r2SCAN predicts that an O atom (bonded to 2 In and 1 Ga; 3.89 Å from the defect) at interstitial H (charge +1; as a hydroxyl; nearest metals Zn at 2.4 Å, In at 2.6 Å, In at 2.7 Å, In at 2.8 Å and In at 2.8 Å) in a-InGaZnO4 (cooling rate 3 K/ps) (remark: not checked against measurements; a learned potential made the glass; without the cell's charged background, about 0.2 eV higher per unit of positive charge; with the core hole its sign may differ) has an initial-state O 1s binding energy relative to the average for oxygen in the defect-free film of 0.20 eV and an initial-state contribution to the O 1s binding energy shift, referenced to the same atom with no defect present of 0.01 eV.